Computed values

formula & space group & case & method & remark & result \\
\hline
beta-Ga$_2$O$_3$ & - & manganese-on-gallium substitution (Mn$_{\mathrm{Ga}}$), at the Ga site with 6 O neighbors (average distance 2.00 Å), spin moment 3 μB in the +1 charge state and 4 μB in the 0 charge state & DD-r2SCAN & such values missed their lab check & vertical emission energy if radiative (electron capture at charge +1) 1.64 eV; vertical photoionization energy (electron release from charge 0) 4.33 eV \\
β-N$_4$Si$_3$ & - & carbon interstitial (C$_{\mathrm{i}}$), μ$_{tot}$(q = 0) = 2 μB, μ$_{tot}$(q = -1) = 1 μB & DD-r2SCAN & such values missed their lab check & vertical emission energy if radiative (electron capture at charge 0) 2.47 eV; vertical photoionization energy (electron release from charge -1) 5.52 eV; vertical emission energy if radiative (hole capture at charge -1) 1.43 eV; vertical photoionization energy (hole release from charge 0) 4.48 eV \\
baddeleyite-type HfO$_2$ & - & sulfur-on-oxygen substitution (S$_{\mathrm{O}}$), at the O site with 3 Hf neighbors (average distance 2.08 Å), spin moment 0 μB in the +8 charge state and 1 μB in the +7 charge state & HSE06 & it has rearranged away from the named sites; the same atoms are lower as another defect; one charge is never the lowest (negative U); an unsure charge correction; such energies were too low in their lab check & vertical emission energy if radiative (electron capture at charge +8) 1.70 eV \\
GaInO$_4$Zn & P2/m & zinc on the gallium site (Zn$_{\mathrm{Ga}}$), cation-ordered cell, M = 2 μB at charge +1, M = 1 μB at charge 0, metastable structure in charge state +1 & r²SCAN & one charge would lose its carrier to a band; depends on the cell's size; such energies were too low in their lab check & vertical emission energy if radiative (electron capture at charge +1) 1.61 eV; vertical photoionization energy (hole release from charge +1) 0.19 eV \\
baddeleyite (O$_2$Zr) & - & oxygen vacancy (V$_{\mathrm{O}}$), 4-coordinate O site, mean O–Zr bond length 2.21 Å, spin-only moments 1 μB (charge +1) and 0 μB (charge 0), charge +1 in a higher-lying local minimum & DD-r2SCAN & such values missed their lab check & vertical emission energy if radiative (electron capture at charge +1) 1.01 eV; vertical photoionization energy (electron release from charge 0) 2.82 eV \\
4H-CSi & - & copper-on-silicon substitution (Cu$_{\mathrm{Si}}$), at a hexagonal (h) Si lattice site, total spin moment 3 μB in the 0 charge state and 2 μB in the -1 charge state & HSE06 & such energies were too low in their lab check & vertical emission energy if radiative (electron capture at charge 0) 1.63 eV; vertical photoionization energy (electron release from charge -1) 2.17 eV; vertical emission energy if radiative (hole capture at charge -1) 0.97 eV; vertical photoionization energy (hole release from charge 0) 1.51 eV \\
diamond-cubic Ge & Fd-3m & Au on Ge's site, net spin 0 μB at charge +1 and 1 μB at charge 0 & r²SCAN & the spin is unsure; depends on the cell's size; such energies were too low in their lab check & vertical emission energy if radiative (electron capture at charge +1) 0.36 eV; vertical photoionization energy (electron release from charge 0) 0.42 eV; vertical photoionization energy (hole release from charge +1) 0.09 eV \\
quartz (O$_2$Si) & P3$_2$21 & iridium-on-silicon substitution (Ir$_{\mathrm{Si}}$), μ$_{tot}$(q = -1) = 2 μB, μ$_{tot}$(q = -2) = 1 μB & DD-r2SCAN & such values missed their lab check & vertical emission energy if radiative (electron capture at charge -1) 1.12 eV; vertical photoionization energy (electron release from charge -2) 3.55 eV; vertical emission energy if radiative (hole capture at charge -2) 7.03 eV; vertical photoionization energy (hole release from charge -1) 9.46 eV \\
zinc-blende SiGe & F-43m & C on Si's site next to a vacancy of Si, an ordered alloy, net spin 1 μB at charge +1 and 0 μB at charge 0 & HISS & the same atoms are lower as another defect; the spin is unsure; may be a broken-symmetry spin state; such values missed their lab check & vertical emission energy if radiative (electron capture at charge +1) 1.02 eV; vertical photoionization energy (electron release from charge 0) 1.22 eV; vertical emission energy if radiative (hole capture at charge 0) 0.13 eV; vertical photoionization energy (hole release from charge +1) 0.33 eV \\
Si-I & - & complex formed by a substitutional selenium impurity and a substitutional selenium impurity (Se$_{\mathrm{Si}}$–Se$_{\mathrm{Si}}$), μ$_{tot}$(q = +1) = 1 μB, μ$_{tot}$(q = 0) = 0 μB & HISS & depends on the cell's size; such values missed their lab check & vertical emission energy if radiative (electron capture at charge +1) 0.12 eV; vertical photoionization energy (electron release from charge 0) 0.14 eV; vertical emission energy if radiative (hole capture at charge 0) 1.27 eV; vertical photoionization energy (hole release from charge +1) 1.30 eV \\
wurtzite GaN & - & strontium-on-gallium substitution (Sr$_{\mathrm{Ga}}$), μ$_{tot}$(q = +1) = 2 μB, μ$_{tot}$(q = 0) = 1 μB & HSE06 & such energies were too low in their lab check & vertical emission energy if radiative (electron capture at charge +1) 2.37 eV; vertical photoionization energy (hole release from charge +1) 0.84 eV \\